When AsI<sub>3</sub> (arsenous iodide) in R-3 is calculated with LDA, the calculated lowest direct bandgap is 1.930 eV.

When Sc<sub>2</sub>InGaO<sub>6</sub> in P-6m2 is calculated with r2SCAN0, the calculated lowest direct bandgap is 5.348 eV.